First-principles data

[RPBE//r2SCAN+rVV10] α-cristobalite SiO₂(101) with 4.9 single Si-OH groups per nm², reaction O-SiMe3* + AlCl3 → O-AlCl2* + SiMe3Cl (inhibitor's displacement; following O-H* + SiMe3(NMe2) → O-SiMe3* + HNMe2; the grafted Si is bonded to one O of the surface), 1.63 nm² cell (remark: not checked against measurements; a higher saddle may lie on the way; other bonds change too): activation barrier (from the adsorbed state) = 1.22 eV, transition-state energy (relative to the separated reactants) = 0.61 eV, reverse barrier (from the adsorbed products) = 0.97 eV, overall barrier (largest rise from any state to a later one, desorption included) = 1.28 eV
[r2SCAN + spin-orbit coupling] Al₄OSi₆Sr₁₀ (No. 71), r2SCAN structure, axes a < b < c: mean Fermi velocity = 3.79 ×10⁵ m/s
[r2SCAN+rVV10] midpoint geometry between the AbA-BcB and AbA-CaC stacking orders of R-type bilayer MoS₂, at +2% biaxial strain, sites lettered from the bottom, anions in capitals (remark: not checked against measurements): energy relative to AbA BcB stacking = 15.70 meV per unit cell, interlayer spacing between the facing atomic planes = 3.189 Å
[LAK on r2SCAN geometries] underdense amorphous InGaZnO₄ of density 5.24 g/cm³, Ga atom (bonded to 5 O at 1.84 to 2.08 Å), defect-free, quenched sample 4 (remark: such values missed their lab check; a learned potential made the glass): quadrupole coupling C_Q of ⁷¹Ga = 11.3 MHz
[PBEsol ΔSCF on r2SCAN+rVV10 geometries] bare Mo(110), C atom (in C4H12NSi; bonded to 3 H and N; one of 2 alike) of reacted SiMe3(NMe2) (split into C4H12NSi (on Mo) and CH3 (on Mo)), coverage 0.89 per nm² (remark: its lab check passed, but had no case like this; other products may be lower): core-level C 1s binding energy (from the Fermi level, calibrated to one measured line) = 285.55 eV
[CCSD(T)//ωB97X-D3(BJ)] the gas-phase silylation SiH(CH3)3 + Si2H6 → CH3SiH(CH3)SiH3 + SiH3CH3 (remark: not checked against measurements): activation enthalpy at 298 K (from separated reactants, singlet path) = 357.1 kJ/mol
[r2SCAN + Boltzmann transport with a constant mean free path] Y3Cu4Sn4 (Immm), r2SCAN structure, axes a < b < c (remark: this method missed its lab check; so anisotropic that a polycrystal's value can lie far from the mean): apparent carrier density from the size of the mean Hall coefficient at 295 K = 0.575 ×10²² cm⁻³, Hall mobility at 295 K per nm of mean free path = 3.23 cm²/(V s)
[rev-vdW-DF2 on r2SCAN+rVV10 geometries] amorphous SiCN:H dielectric whose H atomic fraction is 39% (represented by Si₃₆N₂₂C₂₈H₅₄), one NO molecule, at one cell's bottleneck, centred 1.97 Å from the nearest atom of the undisturbed glass, closest contact N to H 2.09 Å (remark: not checked against measurements; the glass is a bond-switching model; the search can miss sites where the gas takes an electron or reacts): barrier to permeation (highest point of the easiest path through the glass, relative to the free gas) = 0.22 eV, barrier to diffusion (highest point of the easiest path through the glass, relative to the lowest site) = 0.46 eV
[RPBE on r2SCAN+rVV10 geometries] one Rh atom on free-standing monolayer 1H-MoS2 with a vacancy of one Mo and three of its S neighbours (cut from the upper face) (remark: the same calculation in r2SCAN+rVV10 missed its lab check; the top is a crossing of two electronic states): energy relative to the free atom (at the transition state for passing through) = -5.84 eV, energy relative to an adatom on the pristine sheet (at the transition state for passing through) = -3.49 eV
[r2SCAN+rVV10] initially unpassivated aluminum (111) surface with oxygen adsorbed to an areal density of 21.8 atoms/nm², 0.83 nm² cell (remark: a rebuilt layer, which a real surface needn't reach): mean Bader charge (added O bonded to 3 Al) = -1.73 e, mean O-Al bond length (added O bonded to 3 Al) = 1.794 Å
[CCSD(T)//ωB97X-D3(BJ)] the gas-phase protolysis SiHCl3 + HI → SiCl3I + H2 (remark: the same calculation in ωB97M-V missed its lab check on activation energies; its basis overbinds saddles with such heavy atoms, so the barrier is probably too low): activation enthalpy at 298 K (from separated reactants, singlet path) = 191.4 kJ/mol
[transition-state theory on ωB97M-V//r2SCAN+rVV10 with a CCSD(T) cluster correction] Si(111) with a full layer of H, one on each top Si atom, etch step (*Si)3SiH + MeOH(g) → (*Si)3Si(OCH3) + H2(g) (MeOH replacing H), 1.15 nm² cell (remark: r2SCAN+rVV10 missed its lab check on barriers): log10 of the rate of crossing the barrier in s⁻¹ (from the gas at 1 Torr, per free site, 25 °C) = -22.7, log10 of the rate of crossing the barrier in s⁻¹ (from the gas at 1 Torr, per free site, 250 °C) = -12.3, log10 of the rate of crossing the barrier in s⁻¹ (from the gas at 1 Torr, per free site, 600 °C) = -6.6, log10 of the rate constant of crossing the barrier in s⁻¹ (from the adsorbed state, 25 °C) = -15.4, log10 of the rate constant of crossing the barrier in s⁻¹ (from the adsorbed state, 250 °C) = -4.0